Computed values

LaScAg2Cd2P4 in P3m1 (1/1 SL) was studied in WC (remark: doubtful: it includes the strain energy of another functional's geometry), where its formation energy from the elements equals -0.6 eV per atom. Within r2SCAN, intermetallic Co3Pt in P4/mmm is found to have a magnetic moment of 1.5 μ_B/atom. Within PET-OMAD-S (machine-learned potential), Cs2Zn2AsP in P-3m1 (2/2 SL) is found to have an isotropic shear modulus μ (Hill approximation) of 23.87 GPa, a Young's modulus (Voigt–Reuss–Hill average) of 57.83 GPa, a ν_VRH of 0.211, a polycrystalline P-wave velocity of 3.664 km/s, a S-wave velocity of the polycrystalline material of 2.217 km/s and a Debye temperature from elastic wave velocities of 238.5 K. Within r2SCAN, Fe2TiSi in Fm-3m is found to have a hole eff. mass (directional harmonic avg.) of 0.499 m_0. Zn4TeSSe2 in P2221 (2/2 SL) was studied in Stillinger-Weber (force field), where its bulk modulus B0 equals 78 GPa. Within r2SCAN, Nb3S (niobium sulfide) in Pm-3n is found to have a volume per atom of 16 Å³ per atom. intermetallic BaCo3Pb2 in P6/mmm was studied in r2SCAN (remark: doubtful), where its magnetic moment equals 0.5 μ_B/atom. Within r2SCAN, Zr2MnZn in P4/mmm is found to have a reflectivity at 589 nm of 51.75 %, a RI at 589 nm of 3.875, an Im(ñ) at 589 nm of 2.891, a RI at 193 nm of 1.167 and an Im(ñ) at 193 nm of 2.310. HfZrNi2Au2Al2 in P3m1 (3/3 SL) was studied in PET-OMat-S (machine-learned potential), where its volume per atom equals 17 Å³ per atom. Within PBEsol+DMFT, intermetallic TaRu2In in Fm-3m is found to have a largest local d moment surviving at long times in the paramagnet of 0.025 μB, a largest instantaneous d-shell magnetic moment of 1.460 μB and a quasiparticle mass enhancement of 1.152. Zr2CdC in Cmcm was studied in r2SCAN, where its volume per atom equals 18 Å³ per atom.